Simulation summary

Calculations on the 12 O atoms (those within 4 Å of the defect) at interstitial H (charge -1; as H on metal; nearest metals In at 1.8 Å, Zn at 1.9 Å, Zn at 2.1 Å, Zn at 2.3 Å and In at 3.2 Å) in amorphous InGaZnO4 (cooled at 3 K/ps) with DFT (r2SCAN) (remark: not checked against measurements; a learned potential made the glass; usually not the lowest form at this charge; includes a lasting rearrangement of the glass; without the cell's charged background, about 0.2 eV higher per unit of positive charge) yield a mean initial-state O 1s binding-energy shift (relative to the same atoms without the defect) of 0.07 eV.